Computed values

Sc$_3$Mg$_2$Cu$_2$ (Cmmm, No. 65) by DFT (r2SCAN) → N(E$_F$) 0.89 per eV per atom